DFT results

According to PET-OMat-S (machine-learned potential), Ti substituting for In in a sheet of InSbSe3 (1 in 4) has a substitution energy E_sub of -1.28 eV.

At the DFT-PBEsol level, nitrogen substituting for oxygen (NO) (site 1 of 2) in Mn2InTaO6 (R3) (site fraction 1/24) shows a substitution energy E_sub of 2.82 eV.